formula & space group & method & result \\
\hline
CaLaMg2In2 & P-3m1 & DFT-r2SCAN & single-crystal elastic constant C11 101 GPa; single-crystal elastic constant C12 14.4 GPa; single-crystal elastic constant C13 22.9 GPa; single-crystal elastic constant C33 49.5 GPa; single-crystal elastic constant C44 27.3 GPa; single-crystal elastic constant C14 -4.6 GPa \\
ZnBi2O4 & #12 & DFT-r2SCAN & single-crystal elastic constant C44 29.1 GPa; single-crystal elastic constant C55 47.9 GPa; single-crystal elastic constant C66 14.8 GPa; single-crystal elastic constant C15 2.1 GPa; single-crystal elastic constant C25 5.6 GPa; single-crystal elastic constant C35 -16.3 GPa \\
FeOF & #26 & r2SCAN+U & single-crystal elastic constant C11 299 GPa; single-crystal elastic constant C12 118 GPa; single-crystal elastic constant C13 111 GPa; single-crystal elastic constant C22 280 GPa; single-crystal elastic constant C23 39.7 GPa; single-crystal elastic constant C33 255 GPa \\
hexagonal In2ZnS4 & #164 & r2SCAN+rVV10 & single-crystal elastic constant C11 102 GPa; single-crystal elastic constant C12 44.2 GPa; single-crystal elastic constant C13 17.8 GPa; single-crystal elastic constant C33 40.0 GPa; single-crystal elastic constant C44 7.8 GPa; single-crystal elastic constant C14 -2.0 GPa \\